Simulation summary

When SnGe2 (space group Cm) is calculated with GGA-PBEsol, the calculated density is 5.481 g/cm3, the ⟨d_NN⟩ is 2.522 Å, the cell length a is 18.40 Å, the cell parameter along the b axis is 4.224 Å, the cell parameter along the c axis is 8.458 Å and the β (conventional cell) is 103.3 degrees.

When SrHfCd4Sb4 (space group P2/m) is calculated with GGA-PBEsol, the calculated density is 7.598 g/cm3, the ⟨d_NN⟩ is 2.964 Å, the cell length a is 6.984 Å, the cell parameter along the b axis is 5.096 Å, the cell parameter along the c axis is 7.398 Å and the β (conventional cell) is 93.43 degrees.

We ran GGA-PBEsol on Hf2TaNbTi4O16 (space group Imm2) and found that its calculated density is 6.626 g/cm3, its ⟨d_NN⟩ is 1.971 Å, its cell length a is 6.621 Å, its cell parameter along the b axis is 6.699 Å, its cell parameter along the c axis is 12.18 Å and its average distance from Nb to its 6 nearest neighbors is 2.013 Å.

When Nb3W (space group Fm-3m) is calculated with GGA-PBE, the calculated density is 11.00 g/cm3, the ⟨d_NN⟩ is 2.831 Å, the cell length a is 6.537 Å, the average distance from Nb to its 8 nearest neighbors is 2.831 Å and the average distance from W to its 8 nearest neighbors is 2.831 Å.

We ran GGA-PBE on Ga4Al2P3Sb3 (space group Cm) and found that its calculated density is 4.357 g/cm3, its ⟨d_NN⟩ is 2.466 Å, its cell length a is 15.36 Å, its cell parameter along the b axis is 4.134 Å, its cell parameter along the c axis is 9.875 Å and its β (conventional cell) is 106.0 degrees.

We ran GGA-PBE on LuScGe2O7 (space group C2) and found that its calculated density is 5.441 g/cm3, its ⟨d_NN⟩ is 1.839 Å, its cell length a is 6.753 Å, its cell parameter along the b axis is 8.904 Å, its cell parameter along the c axis is 4.957 Å and its β (conventional cell) is 102.3 degrees.

We ran GGA-PBEsol on Ni5Pd3Si2Ge6 (space group Pm) and found that its calculated density is 8.271 g/cm3, its ⟨d_NN⟩ is 2.367 Å, its cell parameter along the c axis is 11.83 Å, its β (conventional cell) is 90.11 degrees, its average distance from Pd to its 10 nearest neighbors is 2.622 Å and its average distance from Ni to its 10 nearest neighbors is 2.587 Å.

When AlGa5As4Sb2 (space group P1) is calculated with r²SCAN, the calculated density is 5.147 g/cm3, the ⟨d_NN⟩ is 2.485 Å, the cell length a is 7.132 Å, the cell parameter along the b axis is 7.133 Å, the cell parameter along the c axis is 7.133 Å and the average distance from Al to its 4 nearest neighbors is 2.520 Å.